Cs2CaI4 [I4/mmm], -0.8% biaxial strain in the (001) plane by PET-MAD-S 1.6 (machine-learned potential) => volume per atom 51.1 Å^3/atom
AlNb₂Sc [P4/mmm, no. 123] by r2SCAN meta-GGA => volume per atom 18.4 Å^3/atom